Formula  Case  Functional  Remark  Result
gas-phase reaction RuCp2 + C6H5OH → Ru(OC6H5)Cp + CpH  second reactant: a molecular model of a phenolic hydroxyl; surface modeled: an oxidised carbon mask, or a resist  PBE0-D3(BJ)//ωB97X-D3(BJ)  not checked against measurements; the saddle lies below the separated products  activation enthalpy at 298 K (from separated reactants, singlet path) 175.0 kJ/mol
gas-phase reaction Mg(NMe2)2 + NH3 → Mg(NH2)(NMe2) + HNMe2  -  ωB97M-V//PBE0-D3(BJ)  not checked against measurements; the saddle lies below the separated products; the reactants first form a complex; the barrier from the reactants' complex may be much higher  activation enthalpy at 298 K (one step, from separated reactants) -57.0 kJ/mol; Gibbs energy of activation at 298 K and 1 bar (one step, from separated reactants) -13 kJ/mol; Gibbs energy of activation at 500 K and 1 bar (one step, from separated reactants) 17 kJ/mol; Gibbs energy of activation at 700 K and 1 bar (one step, from separated reactants) 46 kJ/mol
gas-phase abstraction Cu(iPr-amd) + CH3 → Cu(CH3CH(CH2)NC(CH3)NCH(CH3)CH3) + CH4  iPr-amd: N,N'-diisopropylacetamidinate  PW6B95-D3(BJ)//ωB97X-D3(BJ)  the same calculation in ωB97M-V missed its lab check on activation energies  activation enthalpy at 298 K (from separated reactants, doublet path) 24.9 kJ/mol
gas-phase oxygen atom transfer reaction MoOCl₄ + CO → MoCl₄ + CO₂  -  CCSD(T)//ωB97X-D3(BJ)  the same calculation in ωB97M-V missed its lab check on activation energies; a far lower saddle may exist; its basis overbinds saddles with such heavy atoms, so the barrier is probably too low  activation enthalpy at 298 K (from separated reactants, singlet path) 164.5 kJ/mol
the gas-phase protolysis TaF5 + N2H4 → Ta(NH2NH)F4 + HF  -  ωB97M-V//ωB97X-D3(BJ)  this method missed its lab check on activation energies; the saddle lies below the separated products  activation enthalpy at 298 K (from separated reactants, singlet path) 13.0 kJ/mol
gas-phase reaction Hf(NMe2)4 + NH3 → Hf(NH2)(NMe2)3 + HNMe2  -  CCSD(T)//PBE0-D3(BJ)  not checked against measurements; the barrier from the reactants' complex may be much higher  activation enthalpy at 298 K (one step, from separated reactants) 8.2 kJ/mol
the gas-phase silylation SiH(CH3)3 + SiH4 → CH3SiH(CH3)SiH3 + CH4  -  CCSD(T)//ωB97X-D3(BJ)  not checked against measurements  activation enthalpy at 298 K (from separated reactants, singlet path) 325.9 kJ/mol
the gas-phase reaction Ni(acac)2 + H2 → NiH(acac) + Hacac  acac: acetylacetonato  r²SCAN-D4//PBE0-D3(BJ)  not checked against measurements; the saddle lies below the separated products; a ground state's spin is unsure; the program warned about an electronic state; the products need a change of spin; oxidative addition wasn't searched  activation enthalpy at 298 K (one step, from separated reactants) 119.7 kJ/mol
gas-phase reaction MoHI3 → MoI2 + HI  -  CCSD(T)//ωB97M-V  not checked against measurements; the program warned about an electronic state; the products need a change of spin  activation enthalpy at 298 K (one step) 270.5 kJ/mol
gas-phase abstraction Ir(EtCp)(cod) + CH3 → Ir(cyclo[C(CH2CH2)CHCHCHCH])(cod) + CH4  cod: 1,5-cyclooctadiene  ωB97M-V//ωB97X-D3(BJ)  this method missed its lab check on activation energies  activation enthalpy at 298 K (from separated reactants, doublet path) 53.3 kJ/mol
gas-phase reaction RuCl3 + SiH4 → RuHCl2 + SiH3Cl  -  CCSD(T)//PBE0-D3(BJ)  not checked against measurements; the program warned about an electronic state; the reactants first form a complex; oxidative addition wasn't searched  activation enthalpy at 298 K (one step, from separated reactants) -41.4 kJ/mol
gas-phase abstraction reaction of Al(C₂H₅)₃ with CH₃ to give Al(C₂H₄)(C₂H₅)₂ and CH₄  -  PW6B95-D3(BJ)//ωB97X-D3(BJ)  the same calculation in ωB97M-V missed its lab check on activation energies  activation enthalpy at 298 K (from separated reactants, doublet path) 27.1 kJ/mol
gas-phase reaction Sb(NEt2)3 → SbH(NEt2)2 + EtN=CHMe  -  ωB97M(2)//PBE0-D3(BJ)  not checked against measurements  activation enthalpy at 298 K (one step) 253.7 kJ/mol
gas-phase reaction BiH2Me → BiH + CH4  -  ωB97M-V//PBE0-D3(BJ)  not checked against measurements; the products need a change of spin  activation enthalpy at 298 K (one step) 151.7 kJ/mol; Gibbs energy of activation at 298 K and 1 bar (one step) 150 kJ/mol; Gibbs energy of activation at 500 K and 1 bar (one step) 149 kJ/mol; Gibbs energy of activation at 700 K and 1 bar (one step) 149 kJ/mol
gas-phase abstraction reaction of Al(CH₃)₂Cl with CH₃ to give Al(CH₂)(CH₃)Cl and CH₄  -  CCSD(T)//ωB97X-D3(BJ)  the same calculation in ωB97M-V missed its lab check on activation energies  activation enthalpy at 298 K (from separated reactants, doublet path) 47.7 kJ/mol
the gas-phase reaction Al(CH3CH(CH2)CH3)I2 → AlHI2 + CH3C(CH2)CH3  -  rev-vdW-DF2//PBE0-D3(BJ)  the same calculation in ωB97M-V missed its lab check on main-group barriers; the saddle lies below the separated products  activation enthalpy at 298 K (one step) 93.5 kJ/mol
the gas-phase reaction ZnMe(NEtMe) → ZnMe(NHMe) + C2H4  -  CCSD(T)//PBE0-D3(BJ)  not checked against measurements  activation enthalpy at 298 K (one step) 263.1 kJ/mol
gas-phase reaction ZnCl(StBu) → ZnCl(SH) + Me2C=CH2  -  ωB97M-V//PBE0-D3(BJ)  not checked against measurements  activation enthalpy at 298 K (one step) 222.3 kJ/mol; Gibbs energy of activation at 298 K and 1 bar (one step) 215 kJ/mol; Gibbs energy of activation at 500 K and 1 bar (one step) 210 kJ/mol; Gibbs energy of activation at 700 K and 1 bar (one step) 206 kJ/mol
gas-phase abstraction MoH2Cp2 + CH3 → MoHCp2 + CH4  -  PBE0-D3(BJ)//ωB97X-D3(BJ)  the same calculation in ωB97M-V missed its lab check on activation energies  activation enthalpy at 298 K (from separated reactants, doublet path) -0.9 kJ/mol
gas-phase reaction CrCp2 + HF → CrCpF + CpH  -  CCSD(T)//PBE0-D3(BJ)  not checked against measurements; a ground state's spin is unsure; the program warned about an electronic state; the products need a change of spin; the barrier from the reactants' complex may be much higher  activation enthalpy at 298 K (one step, from separated reactants) 60.7 kJ/mol
gas-phase reaction Ti(NMe2)3(O2CH) → TiH(NMe2)3 + CO2  -  CCSD(T)//PBE0-D3(BJ)  not checked against measurements  activation enthalpy at 298 K (one step) 181.8 kJ/mol
gas-phase reaction SiCl3N(C(CH3)(NCH(CH3)2))(CH(CH3)2) → CH3CH(CH3)NC(CH3)NC(CH3)CH3 + SiHCl3  -  RPBE//PBE0-D3(BJ)  the same calculation in ωB97M-V missed its lab check on main-group barriers  activation enthalpy at 298 K (one step) 199.3 kJ/mol
gas-phase addition of H₂O to RuOF₄ to form Ru(OH)₂F₄  -  PW6B95-D3(BJ)//ωB97X-D3(BJ)  not checked against measurements; spin-contaminated  activation enthalpy at 298 K (from separated reactants, singlet path) 147.8 kJ/mol
gas-phase reaction SiMe3(NEt2) → SiMe3(NHEt) + C2H4  -  ωB97M-V//PBE0-D3(BJ)  not checked against measurements  activation enthalpy at 298 K (one step) 276.5 kJ/mol; Gibbs energy of activation at 298 K and 1 bar (one step) 278 kJ/mol; Gibbs energy of activation at 500 K and 1 bar (one step) 278 kJ/mol; Gibbs energy of activation at 700 K and 1 bar (one step) 278 kJ/mol
gas-phase reaction YMe3 + NH3 → YMe2(NH2) + CH4  -  CCSD(T)//PBE0-D3(BJ)  not checked against measurements; the reactants first form a complex; the barrier from the reactants' complex may be much higher  activation enthalpy at 298 K (one step, from separated reactants) -64.4 kJ/mol
gas-phase silylation reaction Al(CH₃)₂Cl + SiH₂Cl₂ → Al(SiHCl₂)(CH₃)Cl + CH₄  -  PBE0-D3(BJ)//ωB97X-D3(BJ)  not checked against measurements  activation enthalpy at 298 K (from separated reactants, singlet path) 114.9 kJ/mol
gas-phase protolysis WH2Cp2 + N2H4 → WH(NH2NH)Cp2 + H2  -  PW6B95-D3(BJ)//ωB97X-D3(BJ)  the same calculation in ωB97M-V missed its lab check on activation energies  activation enthalpy at 298 K (from separated reactants, singlet path) 248.5 kJ/mol
gas-phase reaction AsH2(NiPr2) → AsH2(NHiPr) + propene  -  PBE0-D3(BJ)  not checked against measurements  activation enthalpy at 298 K (one step) 256.3 kJ/mol; activation entropy at 298 K and 1 bar (one step) -2 J/(mol K)
protonolysis reaction SiH₃N(CH₃)₂(g) + HCl(g) → SiH₃Cl(g) + HN(CH₃)₂(g)  -  PBE0-D3(BJ)//ωB97X-D3(BJ)  the same calculation in ωB97M-V missed its lab check on activation energies  activation enthalpy at 298 K (from separated reactants, singlet path) -32.0 kJ/mol
gas-phase reaction SiCl3(CH2CH2CH3) + SiF(OSiH3)3 → SiFCl2(CH2CH2CH3) + SiCl(OSiH3)3  second reactant: a molecular model of a fluoride; surface modeled: silica  r²SCAN-D4//ωB97X-D3(BJ)  not checked against measurements  activation enthalpy at 298 K (from separated reactants, singlet path) 161.4 kJ/mol
gas-phase addition of SiH₄ to MoO₂I₂ to form MoH(O)(SiH₃O)I₂  -  PW6B95-D3(BJ)//ωB97X-D3(BJ)  not checked against measurements  activation enthalpy at 298 K (from separated reactants, singlet path) 74.5 kJ/mol
gas-phase reaction Ni(dmap)2 + H → Ni(CH₃N(CH₂)CH₂CH(CH₃)O)(dmap) + H₂  dmap: 1-dimethylamino-2-propoxide  PBE0-D3(BJ)//ωB97X-D3(BJ)  the same calculation in ωB97M-V missed its lab check on activation energies; spin-contaminated  activation enthalpy at 298 K (from separated reactants, doublet path) 14.8 kJ/mol